Simulation summary

- hexagonal GdPdAl: DFT (r2SCAN) mass density 7.97 g/cc, decomposition energy ΔEd (compound minus competing phases) 8 meV per atom, cohesive energy per atom 4.76 eV atom⁻¹, DOS at EF 0.55 per eV per atom
- rhombohedral Y2PBr2 [R-3m, No. 166]: rev-vdW-DF2 mass density 4.55 g/cc, decomposition energy ΔEd (compound minus competing phases) -74 meV per atom, DOS at EF 0.26 per eV per atom
- hexagonal GdHoAl6 [P-6m2, No. 187]: DFT (r2SCAN) mass density 5.15 g/cc, decomposition energy ΔEd (compound minus competing phases) 3 meV per atom, DOS at EF 0.32 per eV per atom
- Mg2NH [Pmmn]: DFT (r2SCAN) mass density 2.38 g/cc, decomposition energy ΔEd (compound minus competing phases) 49 meV per atom
- cubic TlInCl2 [Fm-3m, No. 225]: r²SCAN+rVV10 mass density 5.98 g/cc, decomposition energy ΔEd (compound minus competing phases) 50 meV per atom, cohesive energy per atom 2.99 eV atom⁻¹
- tetragonal CaPdH2 [P4/mmm, No. 123]: DFT (r2SCAN) mass density 5.14 g/cc, decomposition energy ΔEd (compound minus competing phases) 12 meV per atom, cohesive energy per atom 3.32 eV atom⁻¹, DOS at EF 0.25 per eV per atom
- cubic LiLaSn [F-43m, No. 216]: DFT (PBE) mass density 4.51 g/cc, cohesive energy per atom 3.49 eV atom⁻¹
- rhombohedral Pt4Al4H [R3, No. 146], treated as non-magnetic: DFT (r2SCAN) mass density 12.28 g/cc, cohesive energy per atom 5.23 eV atom⁻¹, DOS at EF 0.245 per eV per atom
- tetragonal Cs2Li3InS4 [P4_222, No. 93]: DFT (r2SCAN) mass density 3.50 g/cc, decomposition energy ΔEd (compound minus competing phases) -38 meV per atom, cohesive energy per atom 3.44 eV atom⁻¹
- monoclinic K3AlS3 [C2/m, No. 12]: DFT (r2SCAN) mass density 2.00 g/cc, decomposition energy ΔEd (compound minus competing phases) -81 meV per atom, cohesive energy per atom 3.64 eV atom⁻¹
- tetragonal ThRhSb2 [P4/nmm, No. 129]: DFT (PBEsol) mass density 10.33 g/cc, DOS at EF 0.91 per eV per atom
- trigonal Ag2CrO2 [P-3m1, No. 164]: DFT (r2SCAN) mass density 7.64 g/cc, decomposition energy ΔEd (compound minus competing phases) 8 meV per atom, cohesive energy per atom 4.31 eV atom⁻¹, DOS at EF 0.34 per eV per atom